Simulation summary

## MoTeS/MoSi2N4 vdW heterojunction
r2SCAN+rVV10 with HSE06 band edges results
electron barrier from the lower sheet into the upper: -1.155 eV

## MoxW1−xS2 (x = 0.75)/MoTe2 vdW heterojunction
r2SCAN+rVV10 with HSE06 band edges results
electron barrier from the lower sheet into the upper: -0.311 eV